r2SCAN meta-GGA predicts that Ti4CrBi2 (space group I4/mcm) has a mean Bader basin volume V_Bader of Ti of 12.7 Å3, a mean Bader basin volume V_Bader of Cr of 19.1 Å3 and a mean Bader basin volume V_Bader of Bi of 35.7 Å3.
r2SCAN+rVV10 predicts that rhombohedral BaPb2As2 (space group R-3m) has a mean Bader basin volume V_Bader of Ba of 27.8 Å3, a mean Bader basin volume V_Bader of Pb of 31.4 Å3 and a mean Bader basin volume V_Bader of As of 33.9 Å3.
r2SCAN+rVV10 predicts that orthorhombic La4SbP2 (space group Cmcm) has a mean Bader basin volume V_Bader of La of 26.5 Å3, a mean Bader basin volume V_Bader of Sb of 46.2 Å3 and a mean Bader basin volume V_Bader of P of 32.7 Å3.
r2SCAN meta-GGA predicts that Ca2Ag2Zn15 (space group R-3m) has a mean Bader basin volume V_Bader of Ca of 13.9 Å3, a mean Bader basin volume V_Bader of Ag of 19.1 Å3 and a mean Bader basin volume V_Bader of Zn of 16.0 Å3.
r2SCAN+rVV10 predicts that orthorhombic C14H20CaO2 (space group Fdd2) has a mean Bader basin volume V_Bader of Ca of 12.9 Å3, a mean Bader basin volume V_Bader of H of 6.7 Å3, a mean Bader basin volume V_Bader of C of 10.8 Å3 and a mean Bader basin volume V_Bader of O of 13.0 Å3.
r2SCAN meta-GGA predicts that tetragonal Ta4CoP (space group P4/mcc) has a mean Bader basin volume V_Bader of Ta of 15.7 Å3, a mean Bader basin volume V_Bader of Co of 13.8 Å3 and a mean Bader basin volume V_Bader of P of 16.2 Å3.
r2SCAN meta-GGA predicts that tetragonal BaCaLa2Ni (space group P4/mmm) has a mean Bader basin volume V_Bader of Ba of 41.6 Å3, a mean Bader basin volume V_Bader of Ca of 20.1 Å3, a mean Bader basin volume V_Bader of La of 44.4 Å3 and a mean Bader basin volume V_Bader of Ni of 37.2 Å3.
r2SCAN+rVV10 gives monoclinic Sb4Te3Se3 (space group Cm) a mean Bader basin volume V_Bader of Sb of 24.0 Å3, a mean Bader basin volume V_Bader of Te of 38.5 Å3 and a mean Bader basin volume V_Bader of Se of 29.7 Å3.
r2SCAN meta-GGA predicts that rhombohedral Ca2PbOsO6 (space group R3) has a mean Bader basin volume V_Bader of Ca of 12.0 Å3, a mean Bader basin volume V_Bader of Pb of 21.9 Å3, a mean Bader basin volume V_Bader of Os of 10.5 Å3 and a mean Bader basin volume V_Bader of O of 14.6 Å3.
r2SCAN+rVV10 gives Pb3Se2Br2 (space group C2/m) a mean Bader basin volume V_Bader of Pb of 26.2 Å3, a mean Bader basin volume V_Bader of Se of 35.2 Å3 and a mean Bader basin volume V_Bader of Br of 39.6 Å3.
r2SCAN meta-GGA gives La2Pd6SnB (space group R-3m) a mean Bader basin volume V_Bader of La of 22.2 Å3, a mean Bader basin volume V_Bader of Pd of 20.2 Å3, a mean Bader basin volume V_Bader of Sn of 22.8 Å3 and a mean Bader basin volume V_Bader of B of 6.2 Å3.
r2SCAN+U predicts that Sr2ScMoO6 (space group P-1) has a mean Bader basin volume V_Bader of Sr of 16.1 Å3, a mean Bader basin volume V_Bader of Sc of 8.1 Å3, a mean Bader basin volume V_Bader of Mo of 9.1 Å3 and a mean Bader basin volume V_Bader of O of 13.3 Å3.
r2SCAN+rVV10 predicts that monoclinic MnTeS (space group P2/m) has a mean Bader basin volume V_Bader of Mn of 10.7 Å3, a mean Bader basin volume V_Bader of Te of 31.8 Å3 and a mean Bader basin volume V_Bader of S of 23.7 Å3.
r2SCAN meta-GGA predicts that tetragonal Mg5CuIn4 (space group P4/mmm) has a mean Bader basin volume V_Bader of Mg of 7.6 Å3, a mean Bader basin volume V_Bader of Cu of 28.7 Å3 and a mean Bader basin volume V_Bader of In of 36.3 Å3.
r2SCAN+rVV10 predicts that C9H11Cl3N2O5 (space group P-1) has a mean Bader basin volume V_Bader of C of 8.9 Å3, a mean Bader basin volume V_Bader of H of 4.3 Å3, a mean Bader basin volume V_Bader of O of 17.1 Å3, a mean Bader basin volume V_Bader of N of 9.9 Å3 and a mean Bader basin volume V_Bader of Cl of 27.4 Å3.
r2SCAN+rVV10 gives orthorhombic NaAgSnCl4 (space group Imma) a mean Bader basin volume V_Bader of Na of 8.9 Å3, a mean Bader basin volume V_Bader of Ag of 24.5 Å3, a mean Bader basin volume V_Bader of Sn of 22.2 Å3 and a mean Bader basin volume V_Bader of Cl of 32.5 Å3.
r2SCAN+U gives monoclinic Rb2U3NbO12 (space group C2/m) a mean Bader basin volume V_Bader of Rb of 31.8 Å3, a mean Bader basin volume V_Bader of U of 14.7 Å3, a mean Bader basin volume V_Bader of Nb of 8.9 Å3 and a mean Bader basin volume V_Bader of O of 17.2 Å3.
r2SCAN meta-GGA predicts that hexagonal Sc2Cu3Zn (space group P63/mmc) has a mean Bader basin volume V_Bader of Sc of 11.8 Å3, a mean Bader basin volume V_Bader of Cu of 16.8 Å3 and a mean Bader basin volume V_Bader of Zn of 16.8 Å3.
r2SCAN meta-GGA gives monoclinic Y2Au2Ga3 (space group C2/m) a mean Bader basin volume V_Bader of Y of 15.9 Å3, a mean Bader basin volume V_Bader of Au of 26.4 Å3 and a mean Bader basin volume V_Bader of Ga of 18.2 Å3.
r2SCAN meta-GGA gives RuIr2 (space group Immm) a mean Bader basin volume V_Bader of Ru of 12.7 Å3 and a mean Bader basin volume V_Bader of Ir of 14.6 Å3.
r2SCAN+rVV10 gives Ba3Ca2Sb4 (space group C2/m) a mean Bader basin volume V_Bader of Ba of 31.2 Å3, a mean Bader basin volume V_Bader of Ca of 16.2 Å3 and a mean Bader basin volume V_Bader of Sb of 54.6 Å3.
r2SCAN meta-GGA gives cubic CoRuGaAl (space group F-43m) a mean Bader basin volume V_Bader of Co of 13.6 Å3, a mean Bader basin volume V_Bader of Ru of 20.1 Å3, a mean Bader basin volume V_Bader of Ga of 11.2 Å3 and a mean Bader basin volume V_Bader of Al of 5.2 Å3.
r2SCAN meta-GGA gives orthorhombic Ti2CuZn3 (space group Pmm2) a mean Bader basin volume V_Bader of Ti of 11.4 Å3, a mean Bader basin volume V_Bader of Cu of 15.8 Å3 and a mean Bader basin volume V_Bader of Zn of 16.2 Å3.
r2SCAN+U gives orthorhombic MgNiSnO4 (space group Imma) a mean Bader basin volume V_Bader of Mg of 5.4 Å3, a mean Bader basin volume V_Bader of Ni of 8.9 Å3, a mean Bader basin volume V_Bader of Sn of 9.7 Å3 and a mean Bader basin volume V_Bader of O of 14.1 Å3.